DFT results

r2SCAN gives ordered Ga₀.₇₅Al₀.₂₅P₀.₂₅As₀.₇₅ (space group P3m1, no. 156) a ΘD (elastic) of 379.1 K.